According to DFT-r2SCAN, monoclinic CrNb$_{5}$AsTe$_{7}$ [Pm] (remark: the magnetic order is undecided) has a maximum magnetic moment on an individual atom of 3.23 μ_B, a saturation magnetisation μ_0M_s of 0.00 T, a magnitude of the spin polarisation of the Fermi-level density of states of 0.00 % and a lowest energy among non-FM spin configurations, referenced to FM of -3 meV per magnetic atom.

According to DFT-r2SCAN, orthorhombic TlV$_{8}$Se$_{14}$S$_{2}$ [Pmm2] has a maximum magnetic moment on an individual atom of 1.16 μ_B and a saturation magnetisation μ_0M_s of 0.00 T.

According to r2SCAN+U, tetragonal Fe$_{3}$Sb$_{2}$O$_{10}$ [P4$_{2}$/mnm] (remark: the magnetic order is undecided) has a maximum magnetic moment on an individual atom of 3.96 μ_B, a saturation magnetisation μ_0M_s of 0.29 T, a magnitude of the spin polarisation of the Fermi-level density of states of 100 % and a lowest energy among non-FM spin configurations, referenced to FM of -49 meV per magnetic atom.

According to r2SCAN+U, triclinic LiBa$_{7}$Cu$_{4}$Ir$_{4}$O$_{24}$ [P1] has a maximum magnetic moment on an individual atom of 1.05 μ_B, a saturation magnetisation μ_0M_s of 0.00 T, a magnitude of the spin polarisation of the Fermi-level density of states of 0.00 % and a lowest energy among non-FM spin configurations, referenced to FM of -18 meV per magnetic atom.

At the r2SCAN+U level, tetragonal Na$_{5}$Ca$_{4}$V$_{4}$O$_{17}$ [I$\bar{4}$] (remark: the magnetic order is undecided) shows a maximum magnetic moment on an individual atom of 0.84 μ_B, a saturation magnetisation μ_0M_s of 0.03 T and a lowest energy among non-FM spin configurations, referenced to FM of -1 meV per magnetic atom.

According to r2SCAN+U, Mg24Zn4CrV3O32 [C2/m] has a maximum magnetic moment on an individual atom of 3.12 μ_B, a saturation magnetisation μ_0M_s of 0.00 T and a lowest energy among non-FM spin configurations, referenced to FM of -52 meV per magnetic atom.

At the DFT-HSE06 level, triclinic CuZn$_{14}$Hf$_{13}$O$_{42}$ [P1] (remark: the magnetic order is undecided) shows a maximum magnetic moment on an individual atom of 0.56 μ_B and a saturation magnetisation μ_0M_s of 0.01 T.

At the DFT-r2SCAN level, orthorhombic CeFeGe$_{2}$ [Immm] shows a maximum magnetic moment on an individual atom of 2.17 μ_B, a saturation magnetisation μ_0M_s of 0.00 T and a magnitude of the spin polarisation of the Fermi-level density of states of 0.00 %.

According to DFT-r2SCAN, orthorhombic Fe$_{2}$Ge [Pbcm] has a maximum magnetic moment on an individual atom of 2.79 μ_B, a saturation magnetisation μ_0M_s of 1.53 T, a magnitude of the spin polarisation of the Fermi-level density of states of 58 % and a lowest energy among non-FM spin configurations, referenced to FM of 26 meV per magnetic atom.

At the r2SCANh level, triclinic Ca$_{16}$La$_{7}$BeSb$_{8}$O$_{48}$ [P1] (remark: the magnetic order is undecided) shows a maximum magnetic moment on an individual atom of 0.72 μ_B.

According to DFT-HSE06, triclinic MgNiTi$_{3}$SnO$_{10}$ [P$\bar{1}$] (remark: the magnetic order is undecided) has a maximum magnetic moment on an individual atom of 1.70 μ_B and a saturation magnetisation μ_0M_s of 0.12 T.

At the r2SCAN+U level, V3O7 [Pbca] shows a maximum magnetic moment on an individual atom of 0.74 μ_B, a saturation magnetisation μ_0M_s of 0.00 T and a lowest energy among non-FM spin configurations, referenced to FM of -5 meV per magnetic atom.

According to DFT-r2SCAN, tetragonal Ba$_{2}$Gd$_{5}$Sb$_{3}$Te$_{4}$ [I4/mmm] has a maximum magnetic moment on an individual atom of 7.10 μ_B, a saturation magnetisation μ_0M_s of 0.00 T, a magnitude of the spin polarisation of the Fermi-level density of states of 0.00 % and a lowest energy among non-FM spin configurations, referenced to FM of -18 meV per magnetic atom.

According to DFT-r2SCAN, Fe2Cu [Fmmm] (remark: the magnetic order is undecided) has a maximum magnetic moment on an individual atom of 2.85 μ_B, a saturation magnetisation μ_0M_s of 0.00 T, a magnitude of the spin polarisation of the Fermi-level density of states of 0.00 % and a lowest energy among non-FM spin configurations, referenced to FM of -1 meV per magnetic atom.

According to r2SCAN+U, orthorhombic molybdenum(V) oxide [Pmmn] has a maximum magnetic moment on an individual atom of 0.40 μ_B, a saturation magnetisation μ_0M_s of 0.00 T and a lowest energy among non-FM spin configurations, referenced to FM of -119 meV per magnetic atom.

At the DFT-r2SCAN level, rhombohedral Gd$_{6}$CrO$_{12}$ [R$\bar{3}$] (remark: the magnetic order is undecided) shows a maximum magnetic moment on an individual atom of 6.82 μ_B, a saturation magnetisation μ_0M_s of 0.00 T and a lowest energy among non-FM spin configurations, referenced to FM of -3 meV per magnetic atom.

According to r2SCAN+U, cubic LiGaMo$_{4}$O$_{8}$ [F$\bar{4}$3m] has a maximum magnetic moment on an individual atom of 1.66 μ_B, a saturation magnetisation μ_0M_s of 0.00 T and a lowest energy among non-FM spin configurations, referenced to FM of -260 meV per magnetic atom.

According to r2SCAN+U+rVV10, rhombohedral RbFe(CO$_{3}$)(SeO$_{3}$) [R3] has a maximum magnetic moment on an individual atom of 4.03 μ_B, a saturation magnetisation μ_0M_s of 0.00 T and a lowest energy among non-FM spin configurations, referenced to FM of -13 meV per magnetic atom.

At the r2SCAN+rVV10 level, orthorhombic SnVO$_{4}$ [Cmmm] shows a maximum magnetic moment on an individual atom of 0.81 μ_B, a saturation magnetisation μ_0M_s of 0.18 T and a lowest energy among non-FM spin configurations, referenced to FM of 2 meV per magnetic atom.

According to r2SCAN+rVV10, tetragonal NaLiLa$_{6}$Co$_{4}$Zn$_{2}$B$_{4}$ [P4mm] (remark: the magnetic order is undecided) has a maximum magnetic moment on an individual atom of 0.23 μ_B, a saturation magnetisation μ_0M_s of 0.02 T, a magnitude of the spin polarisation of the Fermi-level density of states of 7 % and a lowest energy among non-FM spin configurations, referenced to FM of 0.0 meV per magnetic atom.

According to r2SCAN+U+rVV10, rhombohedral CaNi(CO$_{3}$)$_{2}$ [R$\bar{3}$] (remark: the magnetic order is undecided) has a maximum magnetic moment on an individual atom of 1.73 μ_B, a saturation magnetisation μ_0M_s of 0.22 T and a lowest energy among non-FM spin configurations, referenced to FM of 0.0 meV per magnetic atom.

At the DFT-r2SCAN level, monoclinic Mg$_{3}$Mn$_{2}$Ti$_{5}$N$_{10}$ [P2$_{1}$/m] shows a maximum magnetic moment on an individual atom of 3.59 μ_B and a lowest energy among non-FM spin configurations, referenced to FM of -54 meV per magnetic atom.

According to r2SCAN+rVV10, trigonal Sc$_{7}$PbB$_{12}$Bi [P3m1] (remark: the magnetic order is undecided) has a maximum magnetic moment on an individual atom of 0.13 μ_B, a saturation magnetisation μ_0M_s of 0.02 T and a magnitude of the spin polarisation of the Fermi-level density of states of 1 %.

At the r2SCAN+rVV10 level, orthorhombic Sc$_{4}$C$_{3}$ [Cmmm] (remark: the magnetic order is undecided) shows a maximum magnetic moment on an individual atom of 0.06 μ_B, a saturation magnetisation μ_0M_s of 0.08 T and a magnitude of the spin polarisation of the Fermi-level density of states of 56 %.

At the DFT-r2SCAN level, NdCu3Ni4O12 [Im-3] (remark: 4f moments left out) shows a maximum magnetic moment on an individual atom of 0.92 μ_B, a saturation magnetisation μ_0M_s of 0.25 T, a magnitude of the spin polarisation of the Fermi-level density of states of 100 % and a lowest energy among non-FM spin configurations, referenced to FM of 19 meV per magnetic atom.

At the DFT-r2SCAN level, hexagonal V$_{2}$Mo$_{4}$N$_{7}$ [P6$_{3}$/mcm] shows a maximum magnetic moment on an individual atom of 0.99 μ_B, a saturation magnetisation μ_0M_s of 0.00 T, a magnitude of the spin polarisation of the Fermi-level density of states of 0.00 % and a lowest energy among non-FM spin configurations, referenced to FM of -82 meV per magnetic atom.

According to r2SCAN+rVV10, GdO [P3m1] (remark: the magnetic order is undecided) has a maximum magnetic moment on an individual atom of 7.68 μ_B, a saturation magnetisation μ_0M_s of 0.18 T, a magnitude of the spin polarisation of the Fermi-level density of states of 8 % and a lowest energy among non-FM spin configurations, referenced to FM of -7 meV per magnetic atom.

At the DFT-r2SCAN level, rhombohedral Ca$_{3}$MnN$_{3}$ [R$\bar{3}$] shows a maximum magnetic moment on an individual atom of 1.98 μ_B, a saturation magnetisation μ_0M_s of 0.32 T, a magnitude of the spin polarisation of the Fermi-level density of states of 100 % and a lowest energy among non-FM spin configurations, referenced to FM of 18 meV per magnetic atom.

According to DFT-r2SCAN, tetragonal V$_{2}$FePd$_{3}$ [P4/mmm] has a maximum magnetic moment on an individual atom of 2.33 μ_B, a saturation magnetisation μ_0M_s of 0.00 T and a magnitude of the spin polarisation of the Fermi-level density of states of 0.00 %.

At the DFT-r2SCAN level, monoclinic Fe$_{3}$Al$_{8}$ [C2/c] shows a maximum magnetic moment on an individual atom of 1.18 μ_B, a saturation magnetisation μ_0M_s of 0.00 T, a magnitude of the spin polarisation of the Fermi-level density of states of 0.00 % and a lowest energy among non-FM spin configurations, referenced to FM of -53 meV per magnetic atom.

At the r2SCAN+U level, MgCoHfO4 [P4122] shows a maximum magnetic moment on an individual atom of 2.54 μ_B, a saturation magnetisation μ_0M_s of 0.00 T and a lowest energy among non-FM spin configurations, referenced to FM of -4 meV per magnetic atom.

According to DFT-r2SCAN, tetragonal Ba$_{24}$ThZr$_{2}$RuO$_{32}$ [P4/mmm] has a maximum magnetic moment on an individual atom of 2.13 μ_B and a saturation magnetisation μ_0M_s of 0.04 T.